First-principles data

- the reaction Ru(CH3)Cp(CO)2* → Ru(cyclo[CCHCHCHCH])(CH3)(CO)2* + H* on Ru(0001): harmonic transition-state theory on rev-vdW-DF2 (remark: this method missed its lab check on barriers; it probably has a faster way to split) log10 of the forward rate constant in s⁻¹ at 200 °C 11.9, log10 of the forward rate constant in s⁻¹ at 300 °C 12.0, log10 of the forward rate constant in s⁻¹ at 400 °C 12.1, lg(k_rev/s⁻¹) at 300 °C, site-normalised, unit coverages -2.7, log10 of the reactive sticking coefficient at 300 °C 0.0